DFT results

Compound, Case, Functional, Remark, Result
interstitial P atom beneath the Pd(111) surface, "1.7 P atoms/nm², most stable site 2.15 to 4.3 Å deep", rev-vdW-DF2, -, height of P above the clean surface's top atoms -3.23 Å; distance from P to the nearest Pd 2.17 Å; Bader charge of P 0.74 e
transition-state structure for P diffusing into the W(110) slab, "1.8 P atoms/nm², between its most stable site on the surface and that 2.15 to 4.3 Å deep", rev-vdW-DF2, the saddle leads to a state with a displaced host atom, height of P above the clean surface's top atoms -4.04 Å; distance from P to the nearest W 2.13 Å; Bader charge of P -0.88 e